DFT results

Calculations on trigonal Sn₄Ag₃ [P-3m1, no. 164] with DFT-r2SCAN yield a V/N of 24 Å³/atom.
Calculations on CaTiN2O8 [P-3] with DFT-HSE06 (remark: doubtful) yield an electron effective mass of 6.66 m_e.
With PET-MAD-S 1.6 (machine-learned potential), we obtain for Ag2BiGaSe4 [P-1] (P-1 order) a V/N of 27 Å³/atom.
Calculations on tetragonal Ru₂V₂Ti₂ZrHf [P-4m2, no. 115] with DFT-r2SCAN yield a V/N of 17 Å³/atom.
Calculations on AgGa2PSe2 [I-4m2] with DFT-r2SCAN yield a V/N of 23 Å³/atom.
Calculations on hexagonal GaVCu₂O₄ [P-6m2, no. 187] with DFT-HSE06 (remark: doubtful: the run may have ended in a false, metastable or unconverged electronic or spin state) yield a calculated VBM–CBM gap of 0.0 eV.
With MACE-MPA-0 (machine-learned potential), we obtain for hexagonal RuMoGe [P-6m2, no. 187] a K_0 of 304 GPa.
With DFT-PBEsol, we obtain for rhombohedral ZnHg₂PbTe₄ [R3m, no. 160] (remark: doubtful: the gap is so narrow that the bands may be inverted) a hole effective mass m_h* harmonically averaged over directions of 0.155 m_e.
Calculations on In2Ga2Al3Sb7 [R3m] with WC yield an enthalpy of formation of -0.1 eV per atom.
With MS-B86bl, we obtain for rhombohedral BiMnO₃ (bismuth manganite) [R3m, no. 160] a D(E) averaged from about 0.2 eV below to about 0.2 eV above E_F of 0.122 states/eV per atom, a spin polarization near the Fermi level of 100 % and a maximum local spin moment of 3.768 μ_B. As measured, BiMnO3 (monoclinic perovskite, C2) has an ordered moment of 3.2 μB (for Mn, 20 K, neutron powder diffraction).
Calculations on Np [P4/nmm] with LDA (VWN) (remark: doubtful: it includes the strain energy of another functional's geometry) yield an energy per atom referenced to the Pnma structure of 93.18 meV atom⁻¹.
Calculations on orthorhombic Nb₅B₆ [Cmmm, no. 65] (+1.5% uniaxial strain along [010]) with DFT-PBEsol yield a V/N of 11 Å³/atom.